formula & space group & case & theory & remark & result & expt. \\
\hline
K3InP2 (potassium indium phosphide) & Ibam, #72 & - & r2SCAN+D4+SOC & - & formation energy from the elements -0.5 eV per atom & - \\
MnCr2CuN (manganese chromium copper nitride) & P4/mmm, #123 & - & r²SCAN & - & mean atomic volume 12 Å3/atom & - \\
Sc-Ni-Pb compound ScNi2Pb & Fm-3m, #225 & - & r2SCAN+rVV10 & - & formation energy from the elements -0.3 eV per atom & - \\
Na2HgGeTeSSe2 & P1, #1 & - & r²SCAN & - & min. optical phonon freq. at Γ (imag. as negative) 34.44 1/cm & - \\
rock-salt CaO & Fm-3m & +3.6% shear strain between [110] and [001] & GGA-PBEsol & - & computed bandgap 3.5 eV & unstrained CaO (Fm-3m): band gap = 6.9 eV (direct, from optical data) \\
Mg6HgO7 (magnesium mercury oxide) & R-3m, #166 & - & r²SCAN & doubtful: two programs disagree under PBEsol & hole conductivity effective mass (directional harmonic mean) 1.248 m0 & - \\
Pb4SSe2Te & R3m, #160 & - & rSCAN & doubtful: it includes the strain energy of another functional's geometry & formation energy from the elements -0.6 eV per atom & - \\
Sb3AsNb4O16 & P1 & - & r²SCAN & - & static dielectric constant κ 25 & - \\